formula  space group  case  method  result
Sr3IrGa3  C2/m, No. 12  193Ir nuclear gamma resonance (NGR) spectrum  r2SCAN  δIS (Ir, rel. to Ir metal) 0.89 mm/s
Mg8IrSn2  Immm  193Ir Mössbauer spectrum  r2SCAN  δIS (Ir, rel. to Ir metal) 0.40 mm/s
Ba2ThIrO6  Fm-3m, No. 225  193Ir nuclear gamma resonance (NGR) spectrum  r2SCAN  δIS (Ir, rel. to Ir metal) -1.03 mm/s; nuclear quadrupole splitting of Ir 0.00 mm/s
MnRh6Ir  P4/mmm, No. 123  193Ir nuclear gamma resonance (NGR) spectrum  r2SCAN  δIS (Ir, rel. to Ir metal) 0.79 mm/s
Sc4IrAu3  P4/mmm  193Ir Mössbauer spectrum  r2SCAN  δIS (Ir, rel. to Ir metal) 1.38 mm/s
Cu2ZnIrO6  P1, No. 1  193Ir nuclear gamma resonance (NGR) spectrum  r2SCAN  δIS (Ir, rel. to Ir metal) 0.42 mm/s
YNiIrGe2  I-4m2  193Ir Mössbauer spectrum  r2SCAN  δIS (Ir, rel. to Ir metal) -0.19 mm/s
Ir2TiGe  I4/mmm, No. 139  193Ir nuclear gamma resonance (NGR) spectrum  r2SCAN  δIS (Ir, rel. to Ir metal) -0.21 mm/s
Y3Rh2IrZn3  P-62m  193Ir Mössbauer spectrum  r2SCAN  δIS (Ir, rel. to Ir metal) 1.23 mm/s
Hf2Ir  Fd-3m, No. 227  193Ir nuclear gamma resonance (NGR) spectrum  r2SCAN  δIS (Ir, rel. to Ir metal) 1.92 mm/s
NiRh9Ir2  P4/mmm, No. 123  193Ir nuclear gamma resonance (NGR) spectrum  r2SCAN  δIS (Ir, rel. to Ir metal) 0.71 mm/s
Ir2Zn6Ga  C2/m, No. 12  193Ir nuclear gamma resonance (NGR) spectrum  r2SCAN  δIS (Ir, rel. to Ir metal) -1.00 mm/s